At the LC-ωPBE-D3(BJ)/SMD//B3LYP-D4 level, the breaking by water, helped by H3PO4, of the Si-Si bond of an edge Si(OH)F-Si on a ten-atom silicon cage capped with H (a (100)-face cluster model of silicon), in aqueous solution (associative attack at 1 molar etchant, with 3 more water molecules included explicitly) (remark: this method missed its lab check) shows a ΔG(separated reactants → reactant complex) at 25 °C of 4.8 kJ/mol, a Gibbs free energy of the first intermediate (adduct) relative to the separated reactants at 25 °C of 79.8 kJ/mol, a ΔG(separated reactants → TS2) for Si–Si bond cleavage at 25 °C of 102.9 kJ/mol, a Gibbs free energy change at 25 °C from the separated reactants to the second intermediate, with the bond broken and a new group bonded to the central atom of 82.6 kJ/mol, a free energy of the H-transfer transition state TS3 relative to the isolated reactants at 25 °C of 88.1 kJ/mol and a Gibbs energy ΔG of the post-reactive complex relative to the reactants at infinite separation (25 °C) of -59.1 kJ/mol.
At the LC-ωPBE-D3(BJ)/SMD//B3LYP-D4 level, Si–Ge bond scission in SiH(GeH3)(OH)-GeH3, a molecular model of SiGe, via acidic hydrolysis with H3O⁺ in water (microsolvated by 3 additional H2O, c(etchant) = 1 mol/L, direct path without an adduct) (remark: this method missed its lab check; probably too high, as the hydronium must stay beside the bond) shows a ΔG(separated reactants → reactant complex) at 25 °C of 28.6 kJ/mol, a ΔG‡(TS1) from separated reactants for Si–O formation, Si–Ge cleavage and H transfer at 25 °C of 151.7 kJ/mol, a Gibbs energy with respect to the infinitely separated reactants of the intermediate with the bond cleaved and a new group attached to the centre at 25 °C of 137.6 kJ/mol and a Gibbs energy ΔG of the post-reactive complex relative to the reactants at infinite separation (25 °C) of -32.6 kJ/mol.
At the LC-ωPBE-D3(BJ)/SMD//B3LYP-D4 level, Si–Si bond cleavage in the silicon cluster model Si(SiH3)2F-SiH3 by HF and H3O⁺ in aqueous solution (3 additional explicit water molecules, 1 M preassociated etchant, associative pathway) (remark: this method missed its lab check) shows a ΔG(separated reactants → reactant complex) at 25 °C of 33.1 kJ/mol, a ΔG(INT) vs. separated reactants (adduct, 25 °C) of 58.0 kJ/mol, a TS2 free energy relative to the sum of the isolated reactants (Si-Si breaking, transfer of 3 H, T = 25 °C) of 147.9 kJ/mol and a Gibbs energy ΔG of the post-reactive complex relative to the reactants at infinite separation (25 °C) of -61.5 kJ/mol.
According to PBE0-D3(BJ)/SMD//B3LYP-D4, Si-O scission by HO2⁻(aq) (no O-O scission in the anion, SiO2 modeled as the cluster Si(OSiH3)(OH)F-OSiH3) (associative attack at 1 molar etchant, with 3 more water molecules included explicitly) (remark: this method missed its lab check) has a ΔG(separated reactants → reactant complex) at 25 °C of -28.5 kJ/mol, a ΔG_TS1 relative to the sum of the isolated reactants (Si–O bond making, T = 25 °C) of 15.6 kJ/mol, a ΔG(INT) vs. separated reactants (adduct, 25 °C) of -15.4 kJ/mol, a relative free energy of TS2 at 25 °C (Si-O cleavage, separated reactants taken as zero) of 38.3 kJ/mol and a Gibbs energy ΔG of the post-reactive complex relative to the reactants at infinite separation (25 °C) of 0.8 kJ/mol.
At the ωB97M-V/SMD//B3LYP-D4 level, the aqueous cleavage of the Hf-N bond of Hf(NH2)3-NHHf(NH2)3 (a cluster model of a nitrogen-rich nitride of Hf) by OH⁻ (3 further explicit waters, etchant at 1 mol/L, hydrolysis) (remark: this method missed its lab check; includes the metal's uptake of water; the metal may hold too few waters; forms with a further bridge, which can be much lower, were left out) shows a ΔG(separated reactants → reactant complex) at 25 °C of -338.0 kJ/mol and a Gibbs free energy of activation for Hf–N bond cleavage at 25 °C relative to the separated reactants of -278.4 kJ/mol.
According to r2SCAN-D4/SMD//B3LYP-D4, the Ge-Ge bond oxidation by aqueous Br2 in wet etching of germanium (modeled as a GeH2(GeH3)-GeH3 cluster) (extra explicit H2O: 3, etchant: 1 mol/L, mechanism: one-step oxidation) (remark: this method missed its lab check) has a ΔG(separated reactants → reactant complex) at 25 °C of 22.3 kJ/mol, a ΔG_TS relative to separated reactants, 2 Ge-Br bond formations, Ge-Ge scission and Br-Br scission, 25 °C of 61.6 kJ/mol and a Gibbs energy ΔG of the post-reactive complex relative to the reactants at infinite separation (25 °C) of -185.4 kJ/mol.
At the ωB97M-V/SMD//B3LYP-D4 level, the wet-etch step in which HF, with H3O⁺ present, breaks the Si-Si bond of SiH(OH)-Si on an edge of a ten-atom silicon cluster terminated by H (cluster model of the (100) Si face), in aqueous solution (3 additional explicit water molecules, 1 M preassociated etchant, associative pathway) (remark: this method missed its lab check) shows a ΔG(separated reactants → reactant complex) at 25 °C of 19.2 kJ/mol, a Gibbs free energy of the first transition state (Si-F bond formation and H transfer) relative to the separated reactants at 25 °C of 71.3 kJ/mol, a ΔG(INT) vs. separated reactants (adduct, 25 °C) of 66.2 kJ/mol, a TS2 free energy relative to the sum of the isolated reactants (Si-Si breaking, transfer of 2 H, T = 25 °C) of 94.4 kJ/mol and a Gibbs energy ΔG of the post-reactive complex relative to the reactants at infinite separation (25 °C) of -76.1 kJ/mol.
According to ωB97M-V/C-PCM//B3LYP-D4, the aqueous SiF3-OSiH3 + H3PO4 reaction (Si–O cleavage, SiO2 cluster model) (without additional explicit water molecules, etchant 1 mol L⁻¹, associative route) (remark: this method missed its lab check) has a ΔG(separated reactants → reactant complex) at 25 °C of 25.3 kJ/mol, a ΔG_TS1 relative to the sum of the isolated reactants (Si–O bond making, T = 25 °C) of 30.0 kJ/mol, a Gibbs free energy of the first intermediate (adduct) relative to the separated reactants at 25 °C of 21.3 kJ/mol, a Gibbs free energy of the second intermediate (adduct) relative to the separated reactants at 25 °C of 46.2 kJ/mol, a free energy at 25 °C of the third activated complex (cleavage of the Si-O bond) with the separated reactants taken as zero of 55.9 kJ/mol and a Gibbs energy ΔG of the post-reactive complex relative to the reactants at infinite separation (25 °C) of 43.9 kJ/mol.
At the ωB97M-V/C-PCM//B3LYP-D4 level, the aqueous cleavage of the Zr-O bond of Zr(OH)3-OZr(OH)3 (a cluster model of ZrO2) by water (6 further explicit waters, in pure water, hydrolysis) (remark: this method missed its lab check; includes the metal's uptake of water; the metal may hold too few waters; forms with a further bridge, which can be much lower, were left out) shows a ΔG(separated reactants → reactant complex) at 25 °C of -149.0 kJ/mol, a Gibbs free energy of activation for Zr–O bond cleavage at 25 °C relative to the separated reactants of -89.9 kJ/mol and a Gibbs energy ΔG of the post-reactive complex relative to the reactants at infinite separation (25 °C) of -117.2 kJ/mol.
At the r2SCAN-D4/SMD//B3LYP-D4 level, OH⁻ cleavage of Si-C in SiF3-CH2F(aq), a cluster model of a low-κ film as made or after plasma (associative attack at 1 molar etchant, with 3 more water molecules included explicitly) (remark: this method missed its lab check) shows a ΔG(separated reactants → reactant complex) at 25 °C of 25.3 kJ/mol, a ΔG(INT) vs. separated reactants (adduct, 25 °C) of -79.4 kJ/mol, a ΔG of TS2 relative to the separated reactants (Si–O formation, Si–C cleavage and H transfer, 25 °C) of 44.3 kJ/mol and a Gibbs energy ΔG of the post-reactive complex relative to the reactants at infinite separation (25 °C) of -181.7 kJ/mol.
At the PBE0-D3(BJ)/SMD//B3LYP-D4 level, Si–P rupture in SiF3–PH2 by OH⁻ in aqueous medium (cluster model, Si:P) (associative attack at 1 molar etchant, with 3 more water molecules included explicitly) (remark: this method missed its lab check) shows a ΔG(separated reactants → reactant complex) at 25 °C of 31.6 kJ/mol, a Gibbs free energy of the first intermediate (adduct) relative to the separated reactants at 25 °C of -66.4 kJ/mol, a relative free energy of TS2 at 25 °C (Si-P cleavage, separated reactants taken as zero) of -11.4 kJ/mol, a Gibbs free energy change at 25 °C from the separated reactants to the second intermediate, with the bond broken and a new group bonded to the central atom of -33.2 kJ/mol and a Gibbs energy ΔG of the post-reactive complex relative to the reactants at infinite separation (25 °C) of -137.8 kJ/mol.
At the PBE0-D3(BJ)/SMD//B3LYP-D4 level, HF2⁻ attack on Si(OH)3-OH in aqueous solution with Si–O bond cleavage (associative attack at 1 molar etchant, with 2 more water molecules included explicitly) (remark: this method missed its lab check) shows a ΔG(separated reactants → reactant complex) at 25 °C of -0.7 kJ/mol, a ΔG_TS1 relative to the sum of the isolated reactants (Si–F bond making, T = 25 °C) of 47.5 kJ/mol, a ΔG(INT) vs. separated reactants (adduct, 25 °C) of 27.7 kJ/mol, a Gibbs energy of the Si–O cleavage/H-transfer transition state TS2 at 25 °C relative to the reactants at infinite separation of 46.3 kJ/mol and a Gibbs energy ΔG of the post-reactive complex relative to the reactants at infinite separation (25 °C) of -8.9 kJ/mol.
At the ωB97M-V/C-PCM//B3LYP-D4 level, Ge–Ge bond rupture on H₂O attack in aqueous medium (germanium represented by the cluster GeH2(GeH3)–GeH3) (direct mechanism in pure water, no adduct, 2 extra explicit H2O) (remark: this method missed its lab check) shows a ΔG(separated reactants → reactant complex) at 25 °C of 37.9 kJ/mol, a Gibbs free energy of TS1 (Ge–O formation, Ge–Ge cleavage and H transfer) relative to the separated reactants at 25 °C of 194.2 kJ/mol, a Gibbs energy with respect to the infinitely separated reactants of the intermediate with the bond cleaved and a new group attached to the centre at 25 °C of 187.4 kJ/mol and a Gibbs energy ΔG of the post-reactive complex relative to the reactants at infinite separation (25 °C) of 55.8 kJ/mol.
According to PBE0-D3(BJ)/SMD//B3LYP-D4, the reaction of the OH⁻ anion with MoO2(OH)–OMoO2OH (model compound for MoO3) that cleaves the Mo–O linkage in water (hydrolysis, 1 extra explicit water, 1 M etchant) (remark: this method missed its lab check; includes the metal's uptake of water; the metal may hold too few waters; with so few waters the separated reactants lie too high, so the etchant seems too reactive; forms with a further bridge, which can be much lower, were left out) has a ΔG(separated reactants → reactant complex) at 25 °C of -120.1 kJ/mol, a Gibbs free energy of activation for Mo–O bond cleavage at 25 °C relative to the separated reactants of -98.4 kJ/mol and a Gibbs energy ΔG of the post-reactive complex relative to the reactants at infinite separation (25 °C) of -112.7 kJ/mol.
At the r2SCAN-D4/SMD//B3LYP-D4 level, the oxidation of Ge(OH)3-SiH3 (cluster model of SiGe) at the Ge-Si bond by CH₃CO₃H in the presence of HF in water (3 additional explicit water molecules, 1 M preassociated etchant, stepwise oxidation) (remark: this method missed its lab check) shows a ΔG(separated reactants → reactant complex) at 25 °C of 16.3 kJ/mol, a ΔG_TS1 relative to the sum of the isolated reactants (Ge–F bond making, T = 25 °C) of 43.1 kJ/mol, a Gibbs free energy of the first intermediate (adduct) relative to the separated reactants at 25 °C of 26.0 kJ/mol, a Gibbs energy of the second transition state relative to the separated reactants (Si-F forms and Ge-F breaks, 25 °C) of 57.2 kJ/mol, a free energy of the second intermediate with respect to the isolated reactants, bond unbroken, 25 °C of 37.7 kJ/mol and a Gibbs energy of the third intermediate relative to the separated reactants (with the bond whole, 25 °C) of 36.8 kJ/mol.
According to ωB97M-V/C-PCM//B3LYP-D4, the aqueous cleavage of the Si-H bond of Si-H at a corner of a ten-atom cage cut from silicon and capped with H, as on a (111) face (a cluster model of silicon) by acid hydrolysis with H3O⁺ (microsolvated by 3 additional H2O, c(etchant) = 1 mol/L, direct path without an adduct) (remark: this method missed its lab check; probably too high, as the hydronium must stay beside the bond) has a ΔG(separated reactants → reactant complex) at 25 °C of 40.8 kJ/mol, a transition-state Gibbs energy with respect to the separated reactants at 25 °C (Si-O bond forming, Si-H bond breaking, 2 hydrogen transfers) of 197.2 kJ/mol and a Gibbs energy ΔG of the post-reactive complex relative to the reactants at infinite separation (25 °C) of 4.0 kJ/mol.
According to r2SCAN-D4/SMD//B3LYP-D4, neutral hydrolysis of the Sn–N bond of SnF3-NHSn(OH)3 (a model cluster for the oxidized tin nitride surface) in water (hydrolyzed in pure water, 3 more waters included explicitly) (remark: this method missed its lab check; includes the metal's uptake of water; the metal may hold too few waters; forms with a further bridge, which can be much lower, were left out) has a ΔG(separated reactants → reactant complex) at 25 °C of -201.7 kJ/mol, a Gibbs free energy of activation for Sn–N bond cleavage at 25 °C relative to the separated reactants of -111.7 kJ/mol and a Gibbs energy ΔG of the post-reactive complex relative to the reactants at infinite separation (25 °C) of -201.0 kJ/mol.
At the ωB97M-V/C-PCM//B3LYP-D4 level, Si–O bond scission in Si(OH)3-OSi(OSiH3)3, a molecular model of SiO2, via acidic hydrolysis with H3O⁺ in water (associative attack at 1 molar etchant, with 3 more water molecules included explicitly) (remark: this method missed its lab check; probably too high, as the hydronium must stay beside the bond) shows a ΔG(separated reactants → reactant complex) at 25 °C of 34.2 kJ/mol, a Gibbs free energy of the first transition state (Si-O bond formation and H transfer) relative to the separated reactants at 25 °C of 83.7 kJ/mol, a ΔG(INT) vs. separated reactants (adduct, 25 °C) of 80.8 kJ/mol, a Gibbs energy of the Si–O cleavage/H-transfer transition state TS2 at 25 °C relative to the reactants at infinite separation of 89.2 kJ/mol and a Gibbs energy ΔG of the post-reactive complex relative to the reactants at infinite separation (25 °C) of 62.9 kJ/mol.
According to ωB97M-V/C-PCM//B3LYP-D4, the aqueous cleavage of the Si-O bond of Si(OH)F2-OH by HO2⁻ (keeping its O-O bond) (associative attack at 1 molar etchant, with 3 more water molecules included explicitly) (remark: this method missed its lab check) has a ΔG(separated reactants → reactant complex) at 25 °C of -42.1 kJ/mol, a ΔG_TS1 relative to the sum of the isolated reactants (Si–O bond making, T = 25 °C) of 1.2 kJ/mol, a ΔG(INT) vs. separated reactants (adduct, 25 °C) of -46.1 kJ/mol, a Gibbs energy of the Si–O cleavage/H-transfer transition state TS2 at 25 °C relative to the reactants at infinite separation of 29.7 kJ/mol and a Gibbs energy ΔG of the post-reactive complex relative to the reactants at infinite separation (25 °C) of -19.9 kJ/mol.
According to r2SCAN-D4/SMD//B3LYP-D4, the aqueous cleavage of the Sc-O bond of Sc(OH)2(H2O)-OSi(OH)3 (a cluster model of a silicate of Sc) by F⁻ (3 further explicit waters, etchant at 1 mol/L, a path on which the metal first binds the new group) (remark: this method missed its lab check; includes the metal's uptake of water; the metal may hold too few waters; forms with a further bridge, which can be much lower, were left out) has a ΔG(separated reactants → reactant complex) at 25 °C of -50.0 kJ/mol, a ΔG_TS1 relative to the sum of the isolated reactants (Sc–F bond making, T = 25 °C) of -24.9 kJ/mol, a G_rel of the 1st intermediate (intact bond, new metal-bound group other than H2O, T = 25 °C, referenced to separated reactants) of -68.9 kJ/mol, a G(TS2, 2 H transfers) − G(separated reactants) at 25 °C of -50.0 kJ/mol, a relative Gibbs energy ΔG of INT2 (bond uncleaved, incoming non-water group bound to the metal, 25 °C, separated reactants as zero) of -46.1 kJ/mol and a free energy at 25 °C of the third activated complex (cleavage of the Sc-O bond) with the separated reactants taken as zero of -31.0 kJ/mol.
At the PBE0-D3(BJ)/SMD//B3LYP-D4 level, the Si–N bond-breaking reaction between HF and SiF3-NHSiH3 (silicon nitride in the cluster approximation) under aqueous conditions (associative attack at 1 molar etchant, with 4 more water molecules included explicitly) (remark: this method missed its lab check) shows a ΔG(separated reactants → reactant complex) at 25 °C of 27.5 kJ/mol, a Gibbs free energy of the first transition state (Si-F bond formation and H transfer) relative to the separated reactants at 25 °C of 33.3 kJ/mol, a Gibbs free energy of the first intermediate (adduct) relative to the separated reactants at 25 °C of -4.5 kJ/mol, a ΔG of TS2 vs. separated reactants (H transfer, 25 °C) of -2.0 kJ/mol, a Gibbs free energy of the second intermediate (adduct) relative to the separated reactants at 25 °C of -14.9 kJ/mol and a ΔG(isolated reactants → TS3) at 25 °C with the Si-O bond forming in TS3 of 1.4 kJ/mol.
At the ωB97M-V/C-PCM//B3LYP-D4 level, the aqueous oxidation of the Si-B bond of SiH2(OH)-BH3⁻ (a cluster model of boron-doped silicon) by ClO⁻ (extra explicit H2O: 3, etchant: 1 mol/L, mechanism: one-step oxidation) (remark: this method missed its lab check; continuum solvation is poor at so high a charge) shows a ΔG(separated reactants → reactant complex) at 25 °C of 28.2 kJ/mol, a Gibbs energy of the transition state relative to the separated reactants (Si-O forms, B-O forms, Si-B breaks and O-Cl breaks, 25 °C) of 85.6 kJ/mol and a Gibbs energy ΔG of the post-reactive complex relative to the reactants at infinite separation (25 °C) of -454.0 kJ/mol.
According to LC-ωPBE-D3(BJ)/SMD//B3LYP-D4, the aqueous cleavage of the Si-O bond of Si(C(CH3)3)(CH3)2-OSiH3 (a cluster model of a silylated oxide or low-k film) by HF (microsolvated by 3 additional H2O, c(etchant) = 1 mol/L, direct path without an adduct) (remark: this method missed its lab check) has a ΔG(separated reactants → reactant complex) at 25 °C of 25.0 kJ/mol, a free energy of activation for Si–F bond formation with Si–O bond cleavage and 4 hydrogen transfers at 25 °C, measured from the isolated reactants of 124.2 kJ/mol and a Gibbs energy ΔG of the post-reactive complex relative to the reactants at infinite separation (25 °C) of 17.2 kJ/mol.
According to ωB97M-V/SMD//B3LYP-D4, the reaction in which peracetic acid oxidizes the Si–Ge bond of the SiGe model cluster SiF3–Ge(SiH3)3 in water (3 more waters included explicitly, 1 mol dm⁻³ etchant, oxidation proceeds stepwise) (remark: this method missed its lab check) has a ΔG(separated reactants → reactant complex) at 25 °C of 23.7 kJ/mol, a Gibbs free energy of the first transition state (Si-O bond formation and H transfer) relative to the separated reactants at 25 °C of 30.5 kJ/mol, a Gibbs free energy of the first intermediate (adduct) relative to the separated reactants at 25 °C of 20.2 kJ/mol, a Gibbs free energy of TS2 (Si–O bond formation) relative to the separated reactants at 25 °C of 40.7 kJ/mol, a Gibbs free energy of the second intermediate (adduct) relative to the separated reactants at 25 °C of 18.6 kJ/mol and a Gibbs energy of the third transition state relative to the separated reactants (Ge-O forms, Si-Ge breaks and O-O breaks, 25 °C) of 39.7 kJ/mol.